[DFT (r2SCAN)] dizirconium silicide [I4/mcm, tetragonal]: ρ = 6.01 g/cm3, energy relative to competing phases = -46 meV/atom, E_coh per atom = 6.18 eV atom⁻¹, total DOS at the Fermi energy = 0.44 per eV per atom [measured: density 5.96 g/cm³ (C16, calculated from X-ray cell)]
[DFT (r2SCAN)] TiTaB2 [I41md, tetragonal]: ρ = 9.57 g/cm3, energy relative to competing phases = 24 meV/atom, E_coh per atom = 7.15 eV atom⁻¹, total DOS at the Fermi energy = 0.34 per eV per atom
[DFT (r2SCAN)] ThRe2SiC [Cmcm]: ρ = 13.20 g/cm3, E_coh per atom = 7.19 eV atom⁻¹, total DOS at the Fermi energy = 0.521 per eV per atom
[DFT (r2SCAN)] NdCuSb2 [P4/nmm, tetragonal]: ρ = 7.77 g/cm3, energy relative to competing phases = -6 meV/atom, total DOS at the Fermi energy = 0.29 per eV per atom